{"formula": "an isolated pair of neutral Kr and Sb atoms", "case": "lowest electronic state found, spin-unrestricted", "xc": "scalar-relativistic r2SCAN", "number of spin-up minus spin-down electrons with the atoms 3.5 Å apart": 3, "number of spin-up minus spin-down electrons with the atoms 3.75 Å apart": 3}
{"formula": "Mg–Cd pair (neutral atoms, isolated)", "case": "most stable electronic state found within the spin-unrestricted approach", "xc": "scalar-relativistic MP2", "remark": "unlike r2SCAN's", "number of spin-up minus spin-down electrons with the atoms 1.6 Å apart": 0.00}
{"formula": "He–Mo pair (neutral atoms, isolated)", "case": "most stable electronic state found within the spin-unrestricted approach", "xc": "scalar-relativistic LDA", "remark": "unlike r2SCAN's", "number of spin-up minus spin-down electrons with the atoms 0.4 Å apart": 2, "number of spin-up minus spin-down electrons with the atoms 0.7 Å apart": 0.00, "number of spin-up minus spin-down electrons with the atoms 0.8 Å apart": 0.00, "number of spin-up minus spin-down electrons with the atoms 0.9 Å apart": 2, "number of spin-up minus spin-down electrons with the atoms 1.4 Å apart": 4, "number of spin-up minus spin-down electrons with the atoms 1.5 Å apart": 4}
{"formula": "Ga–Lu pair (neutral atoms, isolated)", "case": "most stable electronic state found within the spin-unrestricted approach", "xc": "scalar-relativistic CCSD(T)", "remark": "unlike r2SCAN's", "number of spin-up minus spin-down electrons with the atoms 1.5 Å apart": 0.00}